First-principles data

When KZnSeF (P6_3mc) is calculated with r2SCAN meta-GGA, the K 3p PDOS per atom integrated over occupied states is 6.0, the band center ε_3p − E_VBM of occupied K states is -12.58 eV, the Zn 3d PDOS per atom integrated over occupied states is 10, the band center ε_3d − E_VBM of occupied Zn states is -5.87 eV, the Se 4p PDOS per atom integrated over occupied states is 5.2 and the band center ε_4p − E_VBM of occupied Se states is -1.65 eV.
When the iron vanadium oxide FeV2O4 (I4_1/a) is calculated with r2SCAN+U, the stiffness coefficient c16 is -1.6 GPa.
We ran r2SCAN+rVV10 on Tl3SeF (P21/m) and found that its calculated minimum direct band gap is 1.20 eV and its calculated E_g (with SOC) is 0.24 eV.
When intermetallic VFe4Rh (Cmmm) is calculated with r2SCAN meta-GGA, the free-carrier plasma frequency is 5.15 eV, the root-mean-square Fermi velocity is 4.55 ×10⁵ m/s, the resistivity–mean free path product (ρλ) is 9.37 ×10⁻¹⁶ Ω m², the minimum plasma energy ħω_p is 4.44 eV, the largest principal plasma frequency is 5.50 eV and the best-axis ρλ is 8.13 ×10⁻¹⁶ Ω m².